Calculated properties

Crystal, Space group, System, Method, Remark, Result
β-Si3N4(0001) with 6.0 NH2 and 6.0 NH per nm², -, "band of the Si-N stretch of NH2 bonded to Si (mixed with the antisymmetric Si-N stretch of NH bonded to two Si; 3 modes per cell) at the reacting site after the step N-H* + N-Hf(NH2)3* → (N)2Hf(NH2)2* + NH3 (earlier: HfCl4 binds at N-H and loses Cl as HCl, then NH3 replaces the grafted group's Cl with NH2, releasing HCl (three times)), 1.5 nm² cell", rev-vdW-DF2, the product may have lower forms, mean length of the stretching bonds 1.731 Å
rhodium silicide, "Pnma, orthorhombic", Al_Si defect, PBEsol on r2SCAN geometries, not checked against measurements, solution energy (against bulk Al and bulk Si) 0.32 eV
interstitial Co atom in low-density a-SiO2, -, "charge +1, Fermi level at mid-gap, mean over cells' lowest sites", r²SCAN, not checked against measurements; the glass is a bond-switching model, solution energy (against bulk Co) 2.65 eV; solution energy (against a free Co atom) -1.97 eV
P at the Σ13 (320)[001] symmetric tilt grain boundary in fcc Cu, -, "substituting for Cu, 4.34 solute atoms per nm²", r2SCAN + Landauer transport, this method missed its lab check on pure metals' clean boundaries; the solute changed the boundary's structure; may not be converged, specific resistance added to the clean boundary's 0.413 fΩ m²; specific resistance 0.531 fΩ m²; mean electron reflection probability 38.2 %; Landauer conductance per area 0.7197 ×10¹⁵ S/m²
"In-Ga-Zn oxide (amorphous, 1:2:1 metal atomic ratio)", -, "Zn atom (neighbours O at 2.04, 2.04, 2.04 and 2.39 Å; H at 1.64 Å; nearest metal Ga at 2.92 Å; 1.64 Å from the defect) at an O vacancy holding one H (charge -1; as H on metal; the missing O was bonded to 1 In, 1 Ga and 1 Zn; nearest metals Ga at 1.6 Å, Zn at 1.7 Å, In at 2.5 Å, Zn at 3.2 Å and Ga at 3.2 Å)", LAK ΔSCF on r2SCAN geometries, "not checked against measurements; a learned potential made the glass; metals trap two of the electrons, and in HSE06 such forms are almost never as stable as charge +1; without the cell's charged background, about 0.2 eV higher per unit of positive charge", core-level Zn 2p binding-energy shift (relative to its element's mean in the defect-free film) 0.13 eV
TiN(100) surface without adsorbates, -, "reaction MeOH → OMe* + H* (dissociative adsorption), 1.16 nm² cell", transition-state theory on rev-vdW-DF2//r2SCAN+rVV10, r2SCAN+rVV10 missed its lab check on barriers; its electronic state is in doubt, "log10 of the rate of crossing the barrier in s⁻¹ (from the gas at 1 Torr, per free site, 300 °C) 4.9; log10 of the rate of crossing the barrier in s⁻¹ (from the gas at 1 Torr, per free site, 400 °C) 4.4; log10 of the rate constant of crossing the barrier in s⁻¹ (from the adsorbed state, 100 °C) 9.2; log10 of the rate constant of crossing the barrier in s⁻¹ (from the adsorbed state, 200 °C) 9.9; log10 of the rate constant of crossing the barrier in s⁻¹ (from the adsorbed state, 300 °C) 10.3; log10 of the rate constant of crossing the barrier in s⁻¹ (from the adsorbed state, 400 °C) 10.7"
gallium arsenide, -, "(H_i–S_As) defect complex, net spin 0 μB at charge +2 and 1 μB at charge +1, in a metastable form at charge +2", HISS, one charge is never the lowest (negative U); the pair isn't bound at some charges; such values missed their lab check, emission width at 0 K (electron capture at charge +2) 0.15 eV
N diffusion along the coincidence interface of Ru(0001) with O-terminated α-quartz SiO2(0001), -, "matched at 13:4 surface cells, rotated by 13.9°, SiO2 strained by -0.9% and -0.9%", GGA-PBEsol, the same calculation in r2SCAN missed its lab check; an idealized interface; some host atoms leave their sites in the lowest form, energy of the interstitial N above the most stable state of N there 0.00 eV
aluminum nitride, -, "(Ca_Al–Ca_Al) defect complex, charge -1, spin 1/2, about Cs symmetry, nucleus: Ca with 5 N at 2.17 to 2.81 Å, part of the defect, 2.27 Å from the atom with the most spin", HSE, the isotropic part lacks core polarization, isotropic ⁴³Ca hyperfine coupling a -0.19 MHz; axial ⁴³Ca hyperfine coupling b (A∥ = a + 2b) -2.11 MHz
amorphous In-Ga-Zn oxide (In:Ga:Zn = 1:1:2), -, "Ga atom (bonded to 4 O; 3.63 Å from the defect) at interstitial H (charge -1; as H on metal; nearest metals Zn at 1.7 Å, In at 2.0 Å, In at 2.8 Å, Zn at 3.1 Å and Ga at 3.4 Å)", LAK on r2SCAN geometries, such values missed their lab check; a learned potential made the glass; usually not the lowest form at this charge, quadrupole coupling C_Q of ⁷¹Ga 17.4 MHz
H-terminated Si(110) (apart from the reaction site), -, "band of the Si-C stretch of CH3 bonded to Si (one mode per cell) at the reacting site after the step SiH3CH3(g) → SiH3* + CH3* (at two bonded surface atoms (bare Si and bare Si)), 1.3 nm² cell", r2SCAN+rVV10, not checked against measurements; the product may have lower forms, "infrared intensity (per cell, field normal to the surface) 0.9 km/mol"
the aqueous cleavage of the Si-Ge bond of SiHF2-GeH3 (a cluster model of SiGe) by HF2⁻, -, "3 further explicit waters, etchant at 1 mol/L, associative path", PBE0-D3(BJ)/SMD//B3LYP-D4, this method missed its lab check, "Gibbs energy of the first transition state relative to the separated reactants (Si-F forms, 25 °C) 27.7 kJ/mol"
the transition state of the gas-phase abstraction Rh(C2H4)2(acac) + F → Rh(CH3C(O)CHC(CH2)O)(C2H4)2 + HF, -, doublet path; acac: acetylacetonate, ωB97X-D3(BJ), -, magnitude of the imaginary frequency 1026 cm-1; Rh-F distance (additional bond between the two reactants) 2.33 Å; Rh-F Mayer bond order (additional bond between the two reactants) 0.34; total Hirshfeld charge on the first reactant's atoms 0.27 e; net spin population on the first reactant's atoms 0.93
iridium oxide, "P4_2/mnm, tetragonal", "Ag impurity, rich limits set by the pure elements or spontaneous vacancies, ignoring other compounds", RPBE on r2SCAN geometries, the same calculation in r2SCAN missed its lab check; this route is in doubt, "equilibrium activation energy of diffusion by Ir vacancies, from its most stable site (Ir-rich) 6.13 eV; equilibrium activation energy of diffusion by Ir vacancies, from its most stable site (O-rich) 4.30 eV"
"GaMe3 adsorbed on fluorinated wurtzite ZnO(0001), with 5.6 bridging F per nm²", -, "coverage 0.92 per nm², intact", r2SCAN+rVV10, the slab has an unscreened polarization field, net Bader charge on the adsorbate 0.05 e; vacuum level shift on adsorption -0.17 eV
the reaction SiH2Cl2* → SiH2Cl* + Cl* on Co/Si-terminated CoSi(100) precovered with 1.9 (EtCp) per nm², -, 1.56 nm² cell, harmonic transition-state theory on r2SCAN+rVV10//rev-vdW-DF2, "the same calculation in rev-vdW-DF2 missed its lab check on clean surfaces' barriers; it may split as it lands; the barrier may be too high, as the path starts above the reactants' lowest state; the slab's lower magnetic state isn't used", log10 of the forward rate constant in s⁻¹ (200 °C) 5.0; log10 of the forward rate constant in s⁻¹ (300 °C) 6.3; log10 of the forward rate constant in s⁻¹ (400 °C) 7.3
perovskite-phase BaZrO3 with 1 aluminum substituted for zirconium and 1 hydrogen interstitial for every 8 formula units, -, "lowest arrangement found, stress-free, space group Pm, pseudocubic axes a ≤ b ≤ c", r2SCAN+rVV10, not checked against measurements; its symmetry isn't settled, lattice constant a 4.156 Å; lattice constant b 4.170 Å; lattice constant c 4.179 Å; volume per formula unit 72.44 Å³; mean bond angle at the anions that join octahedra 176.3 degrees; largest deviation of a cell angle from 90° 0.5 degrees
gallium phosphide, -, "(N_P–Cd_Ga) defect complex, charge -1, atom: Cd with 1 N at 2.31 Å and 3 P at 2.53 Å, part of the defect", HSE06 ΔSCF on r2SCAN geometries, "such values missed their lab check, which had only other elements; one k-point can split like atoms by about 0.3 eV", core-level Cd 3d binding-energy shift (relative to Cd on Ga's site at charge -1) 0.18 eV
"a-SiO2 with free OH groups (restructured, HF uptake of 2.8 molecules nm⁻²)", -, "reaction HF(g) → HF(surface, split or whole), 1.45 nm² cell", rev-vdW-DF2//r2SCAN+rVV10, "not checked against measurements; a rebuilt layer, which a real surface needn't reach; its edge-sharing tetrahedra may be unusually reactive; one patch of a glass that a learned potential made", mean reaction energy (from 1.4 per nm² up to this coverage) -1.09 eV
anatase titanium dioxide, -, "vanadium replacing titanium, charge -1, spin 1, about C2v symmetry, nucleus: V with 6 O at 1.93 to 2.07 Å, part of the defect and with the most spin", PBEsol on HSE06 geometries, "transition-metal guests' couplings missed their lab check; the orbital term is left out, and may be large", isotropic ⁵¹V hyperfine coupling a -93.8 MHz; axial ⁵¹V hyperfine coupling b (A∥ = a + 2b) 39.9 MHz
the second transition state in the aqueous cleavage of the Si-O bond of Si(CH3)2(OH)-OSiH3 (a cluster model of a low-k organosilicate) by H2F3⁻, -, "3 further explicit waters, etchant at 1 mol/L, associative path; at this point: Si-O breaks and H transfer", ωB97M-V/SMD//B3LYP-D4, -, Si-O Wiberg bond order (bond to the leaving group) 0.38; intrinsic atomic orbital charge on the central Si 1.71 e; intrinsic atomic orbital charge on the leaving O -0.93 e
H/diamond(111), -, "reaction SiH3(g) + H* → SiH4(g) (abstraction by a radical) at a surface C atom, 0.88 nm² cell", HSE06-D3(BJ)//r2SCAN+rVV10, not checked against measurements, "adsorption energy before reaction (negative if bound) -0.23 eV; reaction energy (from the separated reactants to the separated products) 0.47 eV; reaction energy (from the separated reactants to the adsorbed products, before desorption) 0.27 eV; desorption energy of the gaseous product 0.20 eV"
corundum (alumina), -, "(Ga_Al–Cl_O) defect complex, charge +2, spin 1/2, about C1 symmetry, nucleus: Ga with 4 O at 1.80 to 2.11 Å and 1 Cl at 2.33 Å, part of the defect, 2.63 Å from the atom with the most spin", HSE, the isotropic part lacks core polarization, isotropic ⁶⁹Ga hyperfine coupling a -19.8 MHz; axial ⁶⁹Ga hyperfine coupling b (A∥ = a + 2b) 0.57 MHz
AlN (P63mc) with Te on 2.78% of the N sites (1.3×10²¹ cm⁻³), -, "periodic array of neutral dopants, at the undoped r2SCAN lattice, site symmetry m, no spin-orbit coupling", TASK on r2SCAN geometries, not checked against measurements; the valence band edge is ill-defined, theoretical mean energy of the minority-spin impurity band in the gap (above the valence band edge) 0.60 eV; theoretical bottom of the minority-spin impurity band in the gap (above the valence band edge) 0.21 eV; theoretical top of the minority-spin impurity band in the gap (above the valence band edge) 1.07 eV; filling of the minority-spin impurity band in the gap 100 %; share on Te of the minority-spin impurity band in the gap 41 %; share on Te's neighbors of the minority-spin impurity band in the gap 7 %
Ru36Ta24N40 as a non-crystalline solid, -, "melt-quenched, atoms at rest", r2SCAN + Kubo-Greenwood on PBEsol geometries, "this method missed its lab check on glasses; the true value may be far higher, owing to localization; its elements have begun to separate, so it may depend on the cell's size; a learned potential made the glass", residual resistivity 302 μΩ cm
hydroxylated (-111) surface of monoclinic HfO2 with 2.3 terminal and 2.3 bridging OH groups per nm², -, "adsorbed product of the step O-W(NtBu)2(NMe2)* + H2O → O-W(NtBu)2(OH)* + HNMe2 (earlier: W(NtBu)2(NMe2)2 binds at O-H and loses NMe2 as HNMe2), coverage 0.76 per nm²", r2SCAN on r2SCAN+rVV10 geometries, the product may have lower forms, shift of the vacuum level by the adsorbate (relative to the adsorbate-free surface) -0.90 eV
the aqueous cleavage of the Si-H bond of Si(GeH3)3-H (a cluster model of SiGe) by HF with H3O⁺, -, "3 further explicit waters, etchant at 1 mol/L, its parts already together, direct path with no adduct", ωB97M-V/C-PCM//B3LYP-D4, this method missed its lab check, "Gibbs energy barrier at 25 °C (largest rise from the reactants or any minimum reached first) 128.2 kJ/mol; log10 of the Eyring rate per bond in s⁻¹ (25 °C, 1 mol/L of preassociated etchant) -9.7"
CaMgSi2O6 with an amorphous structure, -, "reaction Ca-O + NH3 → Ca-NH2 + H-O of one molecule with one Ca-O bond, at one 2.41 Å bond picked as typical, with the attacked Ca bonded to 7 O, and the leaving O to 1 Si and 3 Ca at angles of 98°, 101° and 161° to the bond", r2SCAN+rVV10, a learned potential made the glass; other bonds change too; the attacked bond doesn't fully break; includes a lasting rearrangement of the glass, zero-point correction to the transition-state energy (relative to the free gas and the empty glass) 0.08 eV; zero-point correction to the reaction energy (from the free gas and the empty glass) 0.10 eV
A-type lanthanum oxide, -, "Sn_La defect, net spin 1 μB at charge 0 and 0 μB at charge -1", HISS, one charge is never the lowest (negative U); such values missed their lab check, "relaxation energy (charge 0, from the geometry of charge -1) 1.40 eV; Huang Rhys factor (charge 0, from the geometry of charge -1) 35; effective phonon energy (charge 0, along the 0/-1 configuration coordinate) 36 meV; relaxation energy (charge -1, from the geometry of charge 0) 1.40 eV; Huang Rhys factor (charge -1, from the geometry of charge 0) 40; effective phonon energy (charge -1, along the 0/-1 configuration coordinate) 31 meV"
diamond-cubic Ge, Fd-3m, "Sb on Ge's site next to Si on Ge's site, at the measured lattice, charge +1, atom: Si with 3 Ge at 2.40 Å and 1 Sb at 2.58 Å, part of the defect", r2SCAN ΔSCF, such values missed their lab check; one k-point can split like atoms by about 0.3 eV; the frozen core may make Si's shifts 10 to 20% too large, core-level Si 2p binding-energy shift (relative to Si on Ge's site at charge 0) 0.43 eV; initial-state part of the Si 2p shift (relative to Si on Ge's site at charge 0) 0.44 eV; final-state (screening) part of the Si 2p shift (relative to Si on Ge's site at charge 0) -0.01 eV
interstitial Ti in amorphous W50Si20N30, -, "relaxed from the largest voids, mean over sites", PBEsol on r2SCAN geometries, not checked against measurements; a learned potential made the glass; the glass settled further at some sites, solution energy (against bulk Ti) -1.56 eV
niobium nitride, "P-6m2, hexagonal", "Cr impurity, rich limits set by the pure elements or spontaneous vacancies, ignoring other compounds", r²SCAN, not checked against measurements, "equilibrium activation energy of diffusion as an interstitial, from its most stable site (Nb-rich) 8.35 eV; equilibrium activation energy of diffusion as an interstitial, from its most stable site (N-rich) 11.01 eV"